Calculated properties

With PBEsol + Boltzmann transport with a constant mean free path, we obtain for monoclinic NaGe6As6 (C2/m) (r2SCAN structure, axes b < c < a) (remark: the same calculation in r2SCAN missed its lab check; a component's sign depends on the scattering that is assumed; so anisotropic that a polycrystal's value can lie far from the mean) an ordinary Hall coefficient R0 in the weak-field limit at 295 K, averaged over directions (negative for electron-like carriers) of -10.2 ×10⁻¹⁰ m³/C.